{"compound": "ScO₂H₂Br", "space_group": "P2₁/c", "method": "r2SCAN+rVV10", "calculated direct band gap [eV]": 4.40}
{"compound": "Pd₂NaK₃Te₄", "space_group": "Pmm2", "method": "hybrid DFT (HSE06)", "calculated direct band gap [eV]": 1.69}
{"compound": "MgClF", "space_group": "Pmmn", "method": "hybrid DFT (HSE06)", "calculated direct band gap [eV]": 6.11}
{"compound": "CdBe3S4", "space_group": "P-43m", "method": "HSEsol", "calculated direct band gap [eV]": 4.02, "crystallographic density Dx [g/cm^3]": 3.37, "signed distance to the hull of all other phases (positive above) [meV atom⁻¹]": 108}
{"compound": "BaFeO3", "space_group": "C2/m", "method": "DFT (r2SCAN)", "calculated direct band gap [eV]": 0.26}
{"compound": "Sn₂IF₃", "space_group": "Cmcm", "method": "hybrid DFT (HSE06)", "calculated direct band gap [eV]": 3.32}
{"compound": "NbKS₃", "space_group": "Cmc2₁", "method": "hybrid DFT (HSE06)", "calculated direct band gap [eV]": 1.55, "crystallographic density Dx [g/cm^3]": 2.64}
{"compound": "ReLu₂O₅", "space_group": "I4/m", "method": "DFT (r2SCAN)", "calculated direct band gap [eV]": 1.32}
{"compound": "Tl2PtF6", "space_group": "P-3m1", "method": "hybrid DFT (HSE06)", "calculated direct band gap [eV]": 4.38, "crystallographic density Dx [g/cm^3]": 7.52, "signed distance to the hull of all other phases (positive above) [meV atom⁻¹]": -104}
{"compound": "VTiBr₆", "space_group": "P1", "method": "r2SCAN+U+rVV10", "calculated direct band gap [eV]": 0.83}
{"compound": "AgN₂O₄", "space_group": "C2/m", "method": "hybrid DFT (HSE06)", "calculated direct band gap [eV]": 0.94}
{"compound": "ScCuSrTe₃", "space_group": "Cmcm", "method": "r2SCAN+rVV10", "calculated direct band gap [eV]": 0.72}
{"compound": "YSb₃F₁₂", "space_group": "Cm", "method": "hybrid DFT (HSE06)", "calculated direct band gap [eV]": 6.36}
{"compound": "Na₂RbI₃", "space_group": "P3̄m1", "method": "DFT (PBE)", "calculated direct band gap [eV]": 3.52}
{"compound": "Tl₂Si₂S₅", "space_group": "I4̄", "method": "hybrid DFT (HSE06)", "calculated direct band gap [eV]": 3.15}
{"compound": "V₂SrCl₆", "space_group": "P3̄1m", "method": "r2SCAN+U", "calculated direct band gap [eV]": 3.37}